First-principles data

Compound; Space group; Case; Functional; Remark; E_surf [J/m²]
ordered Hf₀.₄Zr₀.₆C; #12; (100) surface, 14.2 Å film; HISS; doubtful: it includes the strain energy of another functional's geometry; 4.32
Y2PdGa2; C2/m; (010) surface, 4.3 Å film; BEEF-vdW; doubtful: it includes the strain energy of another functional's geometry; 1.30
Tl2HgSe2; Pbam; (010) surface, 22.8 Å film; r²SCAN+rVV10; -; 0.40
KAg₂PSe₄; #121; (100) surface, 13.7 Å film; r2SCAN; -; 0.18
In3AlN3P; Cm; (010) surface, 10.7 Å film; PET-OMat-S (machine-learned potential); -; 0.94
LaY₂In₆ intermetallic; #191; (10-10) surface, 22.1 Å film; r2SCAN; -; 0.71
Rh₈In intermetallic; #139; (110) surface, 11.5 Å film; LDA; -; 3.09
IrPd₅ intermetallic; #187; (11-20) surface, 4.1 Å film; PET-MAD-S 1.6 (machine-learned potential); -; 1.96
B2 DyCd; -; (110) surface, 13.1 Å film; PBEsol; -; 0.72
YRh₂Sn intermetallic; #194; (10-10) surface, 11.5 Å film; N12; doubtful: it includes the strain energy of another functional's geometry; 1.78
tungsten vanadium oxide WVO₄; #60; (010) surface, 5.5 Å film; MACE-MPA-0 (machine-learned potential); not the ground state; 1.14
Fe₅Co₂Pt₂Ni intermetallic; #99; (110) surface, 5.7 Å film; r2SCAN; -; 2.32
CaIn2Ir4Ge4; I-42m; (001) surface, 13.1 Å film; vdW-DF3-opt1; doubtful: it includes the strain energy of another functional's geometry; 1.79
yttrium scandium aluminum oxide Y₂ScAlO₆; #14; (010) surface, 11.1 Å film; LDA; doubtful: it includes the strain energy of another functional's geometry; 1.60
hafnium tantalum molybdenum silicide Hf₂TaMoSi₂; #31; (100) surface, 5.3 Å film; r2SCAN; -; 2.87
PdNiCu₄ intermetallic; #123; (110) surface, 9.4 Å film; HSE06; doubtful: it includes the strain energy of another functional's geometry; 1.49
MgSc₂Au₄In intermetallic; #166; (11-20) surface, 9.4 Å film; HSE06; doubtful: it includes the strain energy of another functional's geometry; 1.09
Rb₂PoCl₆; #87; (101) surface, 17.9 Å film; PBEsol; -; 0.05
In4Sn; P4/nbm; (101) surface, 9.2 Å film; HSE06; doubtful: it includes the strain energy of another functional's geometry; 0.36
silver telluride Ag₃Te; #194; (0001) surface, 7.1 Å film; r2SCAN; -; 0.60
CaZr4Zn5; P4/mmm; (101) surface, 13.2 Å film; r²SCAN+rVV10; -; 1.91
ordered InGa₀.₅Al₀.₅Se₃; #15; (001) surface, 5.3 Å film; r²SCAN+D4+SOC; doubtful: it includes the strain energy of another functional's geometry; 0.24
PdAu₂Sn₄ intermetallic; #12; (110) surface, 11.7 Å film; vdW-DF3-opt1; doubtful: it includes the strain energy of another functional's geometry; 0.91
CaY₅Ru₄ intermetallic; #123; (101) surface, 10.0 Å film; optB88-vdW; doubtful: it includes the strain energy of another functional's geometry; 1.71